First-principles data

crystal, symmetry, system, functional, result
Br5Ca4P, "C2/m, No. 12", "temperature: 300, bands: hse06, carriers: electrons, doping: 19", r2SCAN's bands fitted to HSE06's (with spin-orbit coupling), "band gap of the bands used, in HSE06 with spin-orbit coupling 2.94 eV"
Mg2Te3O8, C2/c, -, "HSE06, with r2SCAN's spin-orbit correction", calculated band gap in the photodiode 4.90 eV
CaY2Te4, C2/m, (101) surface, DFT-r2SCAN, surface energy 0.4 J/m²
Cu3O9W2, "Pnma, No. 62", -, r2SCAN+U, calculated band gap 2.2 eV